Computed values

Task: estimate the MEAM (force field) result for alpha-Zr (P63/mmc) (+2.4% uniaxial strain along [11-20]).
Answer: energy relative to the unstrained structure 4.177 meV per atom and stress along the uniaxial loading direction (positive for tension) 2.366 GPa

Task: estimate the r²SCAN result for β-cristobalite SiO<sub>2</sub> (#122) (+3% biaxial strain parallel to (001), zero out-of-plane strain).
Answer: energy relative to the unstrained structure 3.088 meV per atom and mean in-plane stress (negative in compression) 1.357 GPa

Q: What does SevenNet-0+D3(BJ) (machine-learned potential) give for Sr<sub>2</sub>NH (#166) (uniaxial strain ε = -1.2% along [11-20])?
A: The energy relative to the unstrained structure is 0.619 meV per atom and the stress along the uniaxial loading direction (positive for tension) is -0.877 GPa.

Q: What does CHGNet 0.3.0 (machine-learned potential) give for B1 SrS (applied [001]–[110] shear of +3%)?
A: The energy relative to the unstrained structure is 0.885 meV per atom and the tangential stress is 0.339 GPa.

Task: estimate the PET-OMAD-S (machine-learned potential) result for LiBSiO<sub>4</sub> (#82) (under biaxial strain of +0.8% in the (001) plane).
Answer: energy relative to the unstrained structure 0.544 meV per atom and mean in-plane stress (negative in compression) 1.135 GPa

Q: What does PET-OMat-S (machine-learned potential) give for AlSb (F-43m) (+3% uniaxial strain along [001])?
A: The energy relative to the unstrained structure is 4.578 meV per atom and the stress along the uniaxial loading direction (positive for tension) is 1.633 GPa.

Q: What does r²SCAN give for TiSiC<sub>2</sub> (#156) (uniaxial strain ε = +1% along [1-100])?
A: The energy relative to the unstrained structure is 0.971 meV per atom and the stress along the uniaxial loading direction (positive for tension) is 2.730 GPa.

Task: estimate the GGA-PBEsol result for CdAs<sub>2</sub>O<sub>6</sub> (#162) (uniaxial strain ε = +0.75% along [0001]).
Answer: energy relative to the unstrained structure 0.200 meV per atom and stress along the uniaxial loading direction (positive for tension) 1.055 GPa

Task: estimate the EAM (force field) result for B2 AgMg (#221) (under biaxial strain of +1.6% in the (110) plane).
Answer: energy relative to the unstrained structure 3.956 meV per atom and mean in-plane stress (negative in compression) 1.934 GPa

Q: What does GFN1-xTB (tight binding) give for w-InN (uniaxial strain ε = +0.5% along [0001])?
A: The energy relative to the unstrained structure is 0.133 meV per atom and the stress along the uniaxial loading direction (positive for tension) is 0.486 GPa.

Task: estimate the PET-OMAD-S (machine-learned potential) result for Ge<sub>2</sub>Si (#141) (+3% biaxial strain parallel to (001), zero out-of-plane strain).
Answer: energy relative to the unstrained structure 18.84 meV per atom and mean in-plane stress (negative in compression) 4.342 GPa

Task: estimate the GFN1-xTB (tight binding) result for rock-salt TiC (under biaxial strain of -1.6% in the (001) plane).
Answer: energy relative to the unstrained structure 8.216 meV per atom and mean in-plane stress (negative in compression) -8.727 GPa

Q: What does GFN1-xTB (tight binding) give for the gallium aluminum phosphide GaAlP<sub>2</sub> (#115) (+2% biaxial strain parallel to (001), zero out-of-plane strain)?
A: The energy relative to the unstrained structure is 8.210 meV per atom and the mean in-plane stress (negative in compression) is 2.859 GPa.

Task: estimate the MACE-MPA-0 (machine-learned potential) result for the indium gallium nitride InGaN<sub>2</sub> (#160) (+3% [0001] uniaxial strain, lateral dimensions fixed).
Answer: energy relative to the unstrained structure 10.31 meV per atom and stress along the uniaxial loading direction (positive for tension) 7.912 GPa

Task: estimate the PET-OMAD-S (machine-learned potential) result for AuCu3-type Pd<sub>3</sub>La (under biaxial strain of -3.6% in the (001) plane).
Answer: energy relative to the unstrained structure 47.94 meV per atom and mean in-plane stress (negative in compression) -9.337 GPa

Task: estimate the r²SCAN result for B<sub>2</sub>NAs (#115) (uniaxial strain ε = -3% along [110]).
Answer: energy relative to the unstrained structure 9.881 meV per atom and stress along the uniaxial loading direction (positive for tension) -10.77 GPa